Simulation summary

## Zn4SSe3 (P3m1, #156), neutral Zn antisite on the S site (ZnS), cell size N_atoms = 32
r²SCAN results
average outward relaxation of the first-neighbor shell around the defect: 0.103 angstrom
maximum change in position of a host atom: 0.187 angstrom

## CaMg8Rh4 (C2/m, #12), neutral vacancy on the Mg sublattice (VMg) (next to 6 Mg and 4 Rh), cell size N_atoms = 26
r²SCAN results
average outward relaxation of the first-neighbor shell around the defect: -0.061 angstrom
maximum change in position of a host atom: 0.251 angstrom